[r²SCAN with HSE06 band edges] monoclinic Sr₂MgTeO₆ (C2/m), N-on-O substitution (NO), crystallographic position 8j, x/a = 0.02, y/b = 0.26, z/c = 0.28: emission width at 300 K (hole capture at charge -1) = 0.66 eV
[r2SCAN] SrCuSeF (P4/nmm), (102) surface, ending in CuF over SrSe, from the bulk band edges: electron affinity = 1.95 eV